First-principles data

With r2SCAN, we obtain for the point defect Ni_Ti in rutile (titanium dioxide) a Bader charge of the Ni atom (defect charge 0) of 1.62 e, a Bader charge of the Ni atom (defect charge -1) of 1.53 e and a Bader charge of the Ni atom (defect charge -2) of 1.38 e.